Computed values

Within optB88-vdW, the (010) Sr$_{3}$In$_{4}$Ga$_{2}$ surface (space group C2/m) (4.9-Å-thick slab) is found to have a work function of 3.45 eV. the (001) Ti$_{2}$V$_{3}$C$_{4}$ surface (space group C2/m) (12.7-Å-thick slab) was studied in r2SCAN, where its work function equals 3.07 eV. Within HISS+SOC, a (001)-cut slab of Mg$_{4}$PdBi (≈10-Å-thick layer with the outermost Mg substituted by Cd, indices in the ordered crystal's lattice basis) is found to have a work function of 3.85 eV. Within PBEsol, the (100) CaY$_{2}$O$_{2}$ surface (space group I4/mmm) (7.8-Å-thick slab) is found to have a work function of 2.76 eV.